Crystal  Space group  Functional  Calculated band gap [eV]
GaBiTe₂  P1̄  HSE06  0.00